Simulation summary

At the r2SCAN level, Zn on Hf's site near the interface of amorphous HfO2 on amorphous InGaZn4O7 (2.5 Å into the amorphous HfO2 from interface 1, at a site bonded to 7 O) (remark: one site in one model; a metastable level in HSE06; the same calculation in HSE06 missed its lab check) shows a defect level (+1/0) above E_V of a-InGaZn₄O₇ of 0.41 eV, a defect level (0/-1) above E_V of a-InGaZn₄O₇ of 0.84 eV and a defect level (-1/-2) above E_V of a-InGaZn₄O₇ of 0.71 eV.